Simulation summary

According to r2SCAN meta-GGA, Rh(Cu) Σ11 (113)/[1-10] symmetric tilt grain boundary, fcc Rh host with Cu at the boundary (solute on the Rh site 1.3 Å away from the interface plane, boundary area of 0.84 nm² per solute atom) (remark: this method missed its lab check) has a dopant or impurity segregation energy, bulk Rh substitutional site as zero (negative if trapped) of -0.13 eV.